DFT results

Calculations on Mo1 O3 [Ama2] (carriers: holes) with a thermal average over PBEsol's bands (fitted to HSE06's) yield a m*_h,cond (HSE06 bands) of 1.651 m_0.
With a thermal average over PBEsol's bands (fitted to HSE06's, with spin-orbit coupling), we obtain for Ga3AlTeSe3 [P3m1] (carriers: holes) a m*_h,cond (HSE06 bands) of 0.291 m_0.